Calculated properties

When hexagonal Ba1 Cd1 Si1 (P63/mmc, #194) is calculated with r²SCAN, the ρ_calc is 5.15 g/cm³, the E_hull (compound itself excluded from the hull) is -19 meV atom⁻¹, the cohesive energy (E_coh) is 3.03 eV per atom and the DOS at EF is 0.12 per eV per atom.
We ran GGA-PBE on KNaS (Pnma) and found that its formation energy from the elements is -1.09 eV per atom.
When monoclinic Eu1 Rb4 Se6 Si2 (C2, #5) is calculated with GGA-PBE, the ρ_calc is 3.92 g/cm³ and the cohesive energy (E_coh) is 3.43 eV per atom.
We ran r²SCAN on monoclinic Cu1 F6 K3 (P21/c, #14) and found that its ρ_calc is 3.07 g/cm³, its E_hull (compound itself excluded from the hull) is -28 meV atom⁻¹ and its cohesive energy (E_coh) is 3.74 eV per atom.
When monoclinic F6 Lu1 Na1 Rb2 (C2/m, #12) is calculated with r²SCAN, the formation energy from the elements is -3.58 eV per atom.
When cubic Cr3 F6 O6 Sb4 (I23, #197) is calculated with GGA-PBE, the net magnetization is 0.59 μB/atom.
In the lab, Li4 O4 Si1 (orthorhombic) shows a density of 2.39 g/cm³ (299 K). We ran HSE06 on tetragonal Li4 O4 Si1 (P42/nmc, #137) and found that its calculated lowest direct bandgap is 7.15 eV and its ρ_calc is 2.17 g/cm³.
When orthorhombic Ag1 Sc1 Sn1 (Pnma, #62) is calculated with r²SCAN, the formation energy from the elements is -0.48 eV per atom.